First-principles data

compound; symmetry; case; functional; average electron effective mass [mₑ]
ordered Cs0.25K0.75Br; Pm-3m; -; PBE+D3; 0.39
In2ScN3; P-3m1; -; WC; 0.16
GaScYN3; P3m1; (0001) in-plane biaxial strain of -2.25%; mBJ; 0.44
lanthanum yttriate; P3m1; -; DFT (PBEsol); 0.97
Cd2HgS3; P3m1; in the HgZn2S3 lattice; DFT (PBEsol); 0.08
rock-salt MgSe; Fm-3m; -; PBEsol+D3; 0.29
ordered Mg0.5Zn0.5O; P3m1; -; DFT (r2SCAN); 0.28
ZnSr2N2; I4/mmm; -; RPBE; 0.36
ZnCa2N2; I4/mmm; -; DFT (PBEsol); 1.19
YTaO4; I41/amd; -; DFT (PBE); 0.61
AlGaInAs3; Imm2; -; WC; 0.04
spinel magnesium orthogermanate; -; (001) in-plane biaxial strain of +0.75%; DFT (r2SCAN); 0.34